Formula, System, Theory, Remark, Result
CH2CC_ads on ruthenium (10-11), -, rev-vdW-DF2, -, net Bader charge on the adsorbate -0.77 e; work function change on adsorption (one adsorbate per 0.93 nm²) -0.25 eV; highest harmonic wavenumber of the adsorbate 3094 cm-1
Co(cyclo[CCHCHCHCH]) adsorbed on Co/Si-terminated CoSi(100) precovered with 13.7 Si per nm², 1.17 nm² cell, rev-vdW-DF2, the surface itself rearranges, net Bader charge on the adsorbate -0.95 e; work function change on adsorption -0.42 eV; highest harmonic wavenumber of the adsorbate 3142 cm-1
SiMe3F adsorbed on bare Ir(111), "coverage 0.98 per nm², intact", r2SCAN+rVV10, -, net Bader charge on the adsorbate -0.02 e; work function change on adsorption -0.88 eV
Cl2 adsorbed on bare monoclinic HfO2(-111), "coverage 0.76 per nm², intact", r2SCAN+rVV10, "at best metastable, as a reacted form is lower in r2SCAN+rVV10", net Bader charge on the adsorbate -0.11 e; vacuum level shift on adsorption -0.07 eV
CH4 on the clean rutile TiO2(110) surface, "coverage 0.87 per nm², intact", r2SCAN+rVV10, -, net Bader charge on the adsorbate 0.02 e; vacuum level shift on adsorption -0.19 eV
SiF2I adspecies on the Si termination of NiSi2(111), -, rev-vdW-DF2, -, net Bader charge on the adsorbate -0.24 e; work function change on adsorption (one adsorbate per 1.15 nm²) 0.32 eV; highest harmonic wavenumber of the adsorbate 876 cm-1
PH3 on the bare (001) surface of TiSi2 in the C54 structure, "coverage 0.64 per nm², intact", r2SCAN+rVV10, "the thin slab distorts; the surface is metastable, as it has a lower form; at best metastable, as a reacted form is lower in r2SCAN+rVV10", net Bader charge on the adsorbate -0.05 e; work function change on adsorption -0.29 eV
"atomic O adsorbed on GaN(10-10), with one F on each top Ga and one H on each top N", coverage 1.01 per nm², r2SCAN+rVV10, a bond of the surface opens, net Bader charge on the adsorbate -0.77 e; vacuum level shift on adsorption 0.32 eV; magnitude of the adsorbate's Hirshfeld spin moment 0.00 μB
"acetylacetone (enol) adsorbed on TiN(111), with a full layer of O in the places of the next N, and H on one O in three", "coverage 1.08 per nm², intact", r2SCAN+rVV10, an idealized termination, net Bader charge on the adsorbate 0.03 e; work function change on adsorption -0.43 eV
"HfCp(NMe2)3 adsorbed on Mo(110), with half a layer of O in threefold hollows (2×1)", "coverage 0.89 per nm², intact", r2SCAN+rVV10, "at best metastable, as a reacted form is lower in r2SCAN+rVV10", net Bader charge on the adsorbate 0.27 e; work function change on adsorption -1.44 eV
"SiMe3(NHSiMe3) adsorbed on diamond(100)-(2×1), with one H on each dimer atom", "coverage 0.99 per nm², intact", r2SCAN+rVV10, -, net Bader charge on the adsorbate -0.01 e; vacuum level shift on adsorption 0.08 eV
"CH3N(CH2)CHCHN(CH2)CH2 adsorption on Ni-terminated δ-Ni2Si(100), axes ordered b < a < c", -, rev-vdW-DF2, -, net Bader charge on the adsorbate -0.22 e; work function change on adsorption (one adsorbate per 1.05 nm²) -1.09 eV; highest harmonic wavenumber of the adsorbate 3110 cm-1
adsorbed NiI on Ni/Si-terminated NiSi(111), -, rev-vdW-DF2, -, net Bader charge on the adsorbate -0.56 e; work function change on adsorption (one adsorbate per 1.16 nm²) 0.02 eV; highest harmonic wavenumber of the adsorbate 227 cm-1
Ni(CH3C(O)CHC(CH2)O) fragment adsorbed on the (111) surface of nickel, -, rev-vdW-DF2, -, net Bader charge on the adsorbate -0.30 e; work function change on adsorption (one adsorbate per 0.85 nm²) -0.89 eV; highest harmonic wavenumber of the adsorbate 3065 cm-1
CH3CH2CH2CH on Si-terminated HfSi(210) (b < c < a setting), -, rev-vdW-DF2, -, net Bader charge on the adsorbate -1.18 e; work function change on adsorption (one adsorbate per 1.07 nm²) -0.48 eV; highest harmonic wavenumber of the adsorbate 3013 cm-1
CH3C(N)NH_ads on cobalt (0001), -, rev-vdW-DF2, -, net Bader charge on the adsorbate -0.90 e; work function change on adsorption (one adsorbate per 0.85 nm²) -0.96 eV; highest harmonic wavenumber of the adsorbate 3350 cm-1